Compound	Symmetry	Case	Theory	Remark	Result
titanium disilicide (TiSi2)	Cmcm, No. 63	Si-site Os (Os_Si), energetically preferred site among the inequivalent ones	PBEsol on r2SCAN geometries	not checked against measurements	dissolution energy of Os with elemental bulk Os and Si as reference states 0.76 eV
TaTiN2	I41/amd, No. 141	Ti-site Sb (Sb_Ti), chemically ordered alloy	RPBE on r2SCAN geometries	not checked against measurements	dissolution energy of Sb with elemental bulk Sb and Ti as reference states 7.67 eV
extra W atom in organosilicate glass (SiCOH) with one methyl group to each Si	-	defect charge +2, EF at mid-gap, mean over cells (lowest-energy site in each)	HSE06 on r2SCAN geometries	not checked against measurements; the glass is a bond-switching model	E_sol (ref. free W atom) -0.27 eV
Mo2C	Pbcn	B trapped at a vacancy of C, B next to 6 Mo, including the vacancy's formation, B taken from B2H6 with release of H2, removed C referred to the pure element	r2SCAN+rVV10 on rescaled r2SCAN geometries	not checked against measurements	solution energy without ZPE correction 0.02 eV; solution energy including r2SCAN zero-point energy -0.30 eV
gold (Au)	Fm-3m, No. 225	Ag at a substitutional site (Ag_Au)	RPBE on r2SCAN geometries	not checked against measurements	solution energy of Ag relative to bulk Ag -0.17 eV
columbium (Nb)	Im-3m, No. 229	one chlorine atom captured by a single vacancy, Cl coordination: 5 Nb, incl. E_f(vacancy), Cl source: HCl, H2 released	r²SCAN	not checked against measurements	solution energy without ZPE correction 1.88 eV; dissolution energy including zero-point vibrational energy 1.87 eV
ZrN	Fm-3m	Ca on Zr's site	PBEsol on r2SCAN geometries	not checked against measurements	dissolution energy of Ca with elemental bulk Ca and Zr as reference states 1.07 eV
niobium disilicide (NbSi2)	P6222, No. 180	Si-site Zn (Zn_Si)	r²SCAN	not checked against measurements	dissolution energy of Zn with elemental bulk Zn and Si as reference states 0.83 eV